First-principles data

At the a thermal average over PBEsol's bands (fitted to HSE06's) level, alpha-PbO2-type germanium dioxide (space group No. 60) (carriers: electrons) shows an electrons' conductivity mass on HSE06's bands of 0.260 mₑ.
At the a thermal average over PBEsol's bands (fitted to HSE06's) level, delafossite copper indium oxide (carriers: electrons) shows an electrons' conductivity mass on HSE06's bands of 0.468 mₑ.
At the a thermal average over PBEsol's bands (fitted to HSE06's, with spin-orbit coupling) level, the magnesium beryllium tin phosphide MgBeSn2P4 (space group No. 82) shows an electrons' conductivity mass on HSE06's bands of 0.300 mₑ.
According to a thermal average over PBEsol's bands (fitted to HSE06's, with spin-orbit coupling), wurtzite beryllium telluride (carriers: electrons) has an electrons' conductivity mass on HSE06's bands of 0.367 mₑ.
At the a thermal average over PBEsol's bands (fitted to HSE06's) level, 1T-zirconium diselenide (space group No. 164) shows an electrons' conductivity mass on HSE06's bands of 0.506 mₑ.
At the a thermal average over PBEsol's bands (fitted to HSE06's) level, famatinite-type In0.25Ga0.75N (carriers: electrons) shows an electrons' conductivity mass on HSE06's bands of 0.170 mₑ.
At the a thermal average over PBEsol's bands (fitted to HSE06's, with spin-orbit coupling) level, chalcopyrite ZnSiSb2 (carriers: electrons) shows an electrons' conductivity mass on HSE06's bands of 0.241 mₑ.
At the a thermal average over PBEsol's bands (fitted to HSE06's) level, the magnesium antimonide MgSb (space group No. 61) (carriers: electrons) shows an electrons' conductivity mass on HSE06's bands of 0.346 mₑ.